Simulation summary

Within r2SCAN, monoclinic GaAlS₃ (space group Cc, no. 9) (+0.75% biaxial strain in the (001) plane) is found to have a lattice constant a of 11.34 Å, a lattice constant b of 6.514 Å, a lattice constant c of 7.030 Å, a density of 2.893 g/cm³, a mean distance to the nearest neighbour of 2.232 Å and a shortest distance from Al to its first shell of neighbours of 2.185 Å.